Simulation summary

rhombohedral Al$_{4}$CuRu (R$\bar{3}$m), point defect $\mathrm{Vac_{Cu}}^{×}$, periodic cell with 24 atoms | PBEsol | average DOS within approximately ±0.4 eV of the Fermi level: 0.394 states/eV per atom
B2 ScCd (Pm-3m) | PBE | average DOS within approximately ±0.2 eV of the Fermi level: 1.056 states/eV per atom | avg. Fermi velocity v$_{F}$: 3.349 10⁵ m/s
trigonal Ti$_{2}$W$_{2}$C$_{3}$Si (P$\bar{3}$m1), point defect $\mathrm{Nb_{W}}$ (3-fold site), x_Nb = 8.33% | r2SCAN | average DOS within approximately ±0.4 eV of the Fermi level: 0.395 states/eV per atom
tetragonal KCsF$_{2}$ (P4/mmm), (110) face, film thickness 8.6 Å | PBEsol | surface energy γ: 0.10 J m⁻²
cubic Ta$_{4}$NaRbO$_{12}$ (F$\bar{4}$3m) | MACE-MPA-0 (machine-learned potential) | maximum zone-centre vibrational frequency of the computational cell: 810.6 1/cm
CuPt (P4/mmm), (110) surface, 9.8 Å film | LDA (remark: doubtful: it includes the strain energy of another functional's geometry) | surface energy γ: 2.27 J m⁻²
K2Te (Fm-3m), (111) surface, 4.8 Å film | r2SCAN | EA: 1.07 eV
zincblende CdSe, (110) face, film thickness 10.8 Å | PBE+D4 | surface energy γ: 0.44 J m⁻²
tetragonal CuLiS (P4$_{2}$/mmc) | r2SCAN | calculated lowest direct band-gap energy E$_{dir}$: 0.774 eV
tetragonal SnSiO$_{4}$ (I4$_{1}$/amd) | PBE | Voigt–Reuss–Hill shear modulus: 83.90 GPa | Young's modulus E in the Hill approximation: 218.8 GPa | second-order elastic constant C$_{11}$: 329.8 GPa | second-order elastic constant C$_{12}$: 52.95 GPa | second-order elastic constant C$_{13}$: 134.1 GPa | second-order elastic constant C$_{33}$: 413.1 GPa
tetragonal ScSi$_{2}$TaO$_{8}$ (I$\bar{4}$m2) | PBE | calculated largest spacing between adjacent energy levels near the Fermi level: 3.669 eV | calculated highest occupied to lowest unoccupied eigenvalue gap: 3.669 eV
trigonal Sn$_{6}$CuAu$_{5}$ (P$\bar{3}$m1), (10$\bar{1}$0) face, film thickness 7.6 Å | PBE | mean nearest-neighbor separation: 2.756 Å | slab thickness d between the centres of the outermost atoms: 5.915 Å | minimum interatomic distance: 2.629 Å
C49 TiSi2 (Cmcm) | r2SCAN | average DOS within approximately ±0.2 eV of the Fermi level: 0.248 states/eV per atom
luzonite AlGa3As4 (P-43m) | MACE-MPA-0 (machine-learned potential) | isotropic aggregate V$_{S}$: 2.672 km s⁻¹ | θ$_{D}$^el: 309.4 K
β-Ge$_{3}$N$_{4}$, (0001) face, film thickness 4.6 Å | PW91 (remark: doubtful: it includes the strain energy of another functional's geometry) | surface energy γ: 1.95 J m⁻²
WC-type NbN, point defect $\mathrm{Zr_{Nb}}$, 1 in every 18 substituted | r2SCAN | ΔE$_{sub}$: -0.25 eV
Mg4I3Br5, sheet | LDA (remark: doubtful: the cell and its end members may not have kept one structure) | alloy formation energy referenced to the corresponding MgI$_{2}$ and MgBr$_{2}$ sheets: 9.575 meV atom⁻¹
PdPtGe2 (Pmn21) | SevenNet-0 (machine-learned potential) | Voigt–Reuss–Hill shear modulus: 19.86 GPa | Young's modulus E in the Hill approximation: 56.52 GPa | maximum zone-centre vibrational frequency of the computational cell: 195.9 1/cm | alloy formation enthalpy from the Pnma parent compounds PtGe and PdGe: -10.17 meV atom⁻¹
MgZnO2, (110) film, about 8 Å thick ({100} on the underlying cubic axes), with Sn for the outermost Zn | PBEsol | valence band maximum below the vacuum level: 4.61 eV
orthorhombic Zn$_{4}$SeS$_{2}$Te (Amm2) | PBEsol | bulk modulus K: 66 GPa
orthorhombic Zn$_{2}$MgSe$_{3}$ (Imm2) | MACE-MPA-0 (machine-learned potential) | volume: 24.9 Å^3/atom
sidorenkite (MnNa$_{3}$CPO$_{7}$) | optB86b-vdW | highest spin moment of any atom: 4.481 μB
orthorhombic ZnCdMgO$_{3}$ (Imm2) | PBEsol | lowest q = 0 optical phonon frequency ν$_{opt}$ (minus sign if imaginary): 79.68 1/cm
In2Ga3As5 (Cm), Pb substituting for In (site 1 of 2), 1 in 6 | PBEsol | lattice parameter a: 7.202 Å | b: 4.156 Å | length of lattice vector c: 17.05 Å | average distance from the impurity site to the 4 nearest atoms: 2.710 Å | per-atom volume change ΔV/V$_{0}$: 1.460 %